crystal & space group & functional & result \\
\hline
spinel Sn$_3$N$_4$ & Fd$\bar{3}$m & DFT-r2SCAN & one-dimensional rms displacement of Sn atoms at 0 K 0.030 Å; one-dimensional rms displacement of N atoms at 0 K 0.050 Å \\
CaSnS$_2$F & P4/nmm & r²SCAN+rVV10 & one-dimensional rms displacement of Ca atoms at 0 K 0.049 Å; one-dimensional rms displacement of Sn atoms at 0 K 0.039 Å; one-dimensional rms displacement of S atoms at 0 K 0.056 Å; one-dimensional rms displacement of F atoms at 0 K 0.059 Å \\
TbFeO3 & Pnma & r²SCAN+U & one-dimensional rms displacement of Tb atoms at 0 K 0.031 Å; one-dimensional rms displacement of Fe atoms at 0 K 0.037 Å; one-dimensional rms displacement of O atoms at 0 K 0.054 Å \\
NiPdGaF$_6$ & C2/c & r²SCAN+U & one-dimensional rms displacement of Ni atoms at 0 K 0.044 Å; one-dimensional rms displacement of Pd atoms at 0 K 0.043 Å; one-dimensional rms displacement of Ga atoms at 0 K 0.041 Å; one-dimensional rms displacement of F atoms at 0 K 0.064 Å \\
SrAgScS$_3$ & P2$_1$/m & DFT-r2SCAN & one-dimensional rms displacement of Ag atoms at 0 K 0.050 Å; one-dimensional rms displacement of Sr atoms at 0 K 0.046 Å; one-dimensional rms displacement of Sc atoms at 0 K 0.048 Å; one-dimensional rms displacement of S atoms at 0 K 0.053 Å \\
CsTmZnTe$_3$ & Cmcm & r²SCAN+rVV10 & one-dimensional rms displacement of Cs atoms at 0 K 0.050 Å; one-dimensional rms displacement of Tm atoms at 0 K 0.038 Å; one-dimensional rms displacement of Zn atoms at 0 K 0.051 Å; one-dimensional rms displacement of Te atoms at 0 K 0.041 Å \\
Cu2CdSnTeSe3 & Cm & r²SCAN+rVV10 & one-dimensional rms displacement of Cu atoms at 0 K 0.055 Å; one-dimensional rms displacement of Cd atoms at 0 K 0.047 Å; one-dimensional rms displacement of Sn atoms at 0 K 0.040 Å; one-dimensional rms displacement of Te atoms at 0 K 0.040 Å; one-dimensional rms displacement of Se atoms at 0 K 0.044 Å \\
YGe$_2$ & Cmmm & DFT-r2SCAN & one-dimensional rms displacement of Y atoms at 0 K 0.041 Å; one-dimensional rms displacement of Ge atoms at 0 K 0.046 Å \\
Ba2Se3 & C2/m & r²SCAN+rVV10 & one-dimensional rms displacement of Ba atoms at 0 K 0.043 Å; one-dimensional rms displacement of Se atoms at 0 K 0.052 Å \\
Ca2Nb2O7 & P-1 & DFT-r2SCAN & one-dimensional rms displacement of Ca atoms at 0 K 0.050 Å; one-dimensional rms displacement of Nb atoms at 0 K 0.035 Å; one-dimensional rms displacement of O atoms at 0 K 0.062 Å \\
Y2Cl3 & C2/m & r²SCAN+rVV10 & one-dimensional rms displacement of Y atoms at 0 K 0.041 Å; one-dimensional rms displacement of Cl atoms at 0 K 0.055 Å \\
RbScO$_2$ & R$\bar{3}$m & DFT-r2SCAN & one-dimensional rms displacement of Rb atoms at 0 K 0.043 Å; one-dimensional rms displacement of Sc atoms at 0 K 0.041 Å; one-dimensional rms displacement of O atoms at 0 K 0.056 Å \\
Ba$_2$Cd$_2$O$_2$TeSe & P3m1 & r²SCAN+rVV10 & one-dimensional rms displacement of Ba atoms at 0 K 0.040 Å; one-dimensional rms displacement of Cd atoms at 0 K 0.044 Å; one-dimensional rms displacement of O atoms at 0 K 0.064 Å; one-dimensional rms displacement of Te atoms at 0 K 0.041 Å; one-dimensional rms displacement of Se atoms at 0 K 0.045 Å \\
Sr$_2$PtSnO$_6$ & P2$_1$/c & DFT-r2SCAN & one-dimensional rms displacement of Sr atoms at 0 K 0.040 Å; one-dimensional rms displacement of Pt atoms at 0 K 0.024 Å; one-dimensional rms displacement of Sn atoms at 0 K 0.029 Å; one-dimensional rms displacement of O atoms at 0 K 0.059 Å \\
MgPdTeO$_6$ & P$\bar{3}$1c & DFT-r2SCAN & one-dimensional rms displacement of Mg atoms at 0 K 0.054 Å; one-dimensional rms displacement of Pd atoms at 0 K 0.029 Å; one-dimensional rms displacement of Te atoms at 0 K 0.028 Å; one-dimensional rms displacement of O atoms at 0 K 0.052 Å \\
Li$_8$TaO$_6$ & P$\bar{1}$ & DFT-r2SCAN & one-dimensional rms displacement of Li atoms at 0 K 0.081 Å; one-dimensional rms displacement of Ta atoms at 0 K 0.028 Å; one-dimensional rms displacement of O atoms at 0 K 0.056 Å \\
Dy2Ru2O7 & Fd-3m & DFT-r2SCAN & one-dimensional rms displacement of Dy atoms at 0 K 0.032 Å; one-dimensional rms displacement of Ru atoms at 0 K 0.029 Å; one-dimensional rms displacement of O atoms at 0 K 0.053 Å \\
BaP3 & C2/m & DFT-r2SCAN & one-dimensional rms displacement of Ba atoms at 0 K 0.041 Å; one-dimensional rms displacement of P atoms at 0 K 0.053 Å \\
Cu$_4$PtO$_5$ & P2/m & DFT-r2SCAN & one-dimensional rms displacement of Cu atoms at 0 K 0.040 Å; one-dimensional rms displacement of Pt atoms at 0 K 0.028 Å; one-dimensional rms displacement of O atoms at 0 K 0.052 Å \\
Ag$_6$SnF$_{12}$ & R$\bar{3}$ & DFT-r2SCAN & one-dimensional rms displacement of Ag atoms at 0 K 0.047 Å; one-dimensional rms displacement of Sn atoms at 0 K 0.038 Å; one-dimensional rms displacement of F atoms at 0 K 0.078 Å \\
V$_4$Zn$_5$ & I4/mmm & DFT-r2SCAN & one-dimensional rms displacement of V atoms at 0 K 0.042 Å; one-dimensional rms displacement of Zn atoms at 0 K 0.044 Å \\
Co$_3$TeO$_8$ & P6$_3$mc & r²SCAN+U & one-dimensional rms displacement of Co atoms at 0 K 0.033 Å; one-dimensional rms displacement of Te atoms at 0 K 0.027 Å; one-dimensional rms displacement of O atoms at 0 K 0.049 Å \\
PtGeSe & Pca2$_1$ & DFT-r2SCAN & one-dimensional rms displacement of Pt atoms at 0 K 0.027 Å; one-dimensional rms displacement of Ge atoms at 0 K 0.036 Å; one-dimensional rms displacement of Se atoms at 0 K 0.035 Å \\
NaLuCl4 & Pbcn & r²SCAN+rVV10 & one-dimensional rms displacement of Na atoms at 0 K 0.076 Å; one-dimensional rms displacement of Lu atoms at 0 K 0.040 Å; one-dimensional rms displacement of Cl atoms at 0 K 0.064 Å \\
La$_3$WO$_6$(BO$_3$) & P6$_3$ & DFT-r2SCAN & one-dimensional rms displacement of La atoms at 0 K 0.033 Å; one-dimensional rms displacement of W atoms at 0 K 0.028 Å; one-dimensional rms displacement of B atoms at 0 K 0.053 Å; one-dimensional rms displacement of O atoms at 0 K 0.060 Å \\
Y$_3$MoO$_6$ & R$\bar{3}$ & r²SCAN+U & one-dimensional rms displacement of Y atoms at 0 K 0.034 Å; one-dimensional rms displacement of Mo atoms at 0 K 0.032 Å; one-dimensional rms displacement of O atoms at 0 K 0.055 Å \\
Bi$_3$SbTe$_6$ & R$\bar{3}$m & r²SCAN+rVV10 & one-dimensional rms displacement of Bi atoms at 0 K 0.039 Å; one-dimensional rms displacement of Sb atoms at 0 K 0.045 Å; one-dimensional rms displacement of Te atoms at 0 K 0.042 Å \\
Nb7B6C3 & Cmmm & DFT-r2SCAN & one-dimensional rms displacement of Nb atoms at 0 K 0.030 Å; one-dimensional rms displacement of B atoms at 0 K 0.053 Å; one-dimensional rms displacement of C atoms at 0 K 0.051 Å \\
Cu2HgSnSe4 & Pmn21 & r²SCAN+rVV10 & one-dimensional rms displacement of Cu atoms at 0 K 0.055 Å; one-dimensional rms displacement of Hg atoms at 0 K 0.045 Å; one-dimensional rms displacement of Sn atoms at 0 K 0.040 Å; one-dimensional rms displacement of Se atoms at 0 K 0.044 Å \\
SrMg$_5$Sb$_4$ & P$\bar{3}$m1 & r²SCAN+rVV10 & one-dimensional rms displacement of Sr atoms at 0 K 0.045 Å; one-dimensional rms displacement of Mg atoms at 0 K 0.065 Å; one-dimensional rms displacement of Sb atoms at 0 K 0.041 Å \\
KLiMnO$_2$ & C2/m & r²SCAN+U & one-dimensional rms displacement of K atoms at 0 K 0.062 Å; one-dimensional rms displacement of Li atoms at 0 K 0.078 Å; one-dimensional rms displacement of Mn atoms at 0 K 0.046 Å; one-dimensional rms displacement of O atoms at 0 K 0.063 Å \\
InGeO$_3$ & P$\bar{3}$1m & DFT-r2SCAN & one-dimensional rms displacement of In atoms at 0 K 0.034 Å; one-dimensional rms displacement of Ge atoms at 0 K 0.035 Å; one-dimensional rms displacement of O atoms at 0 K 0.055 Å \\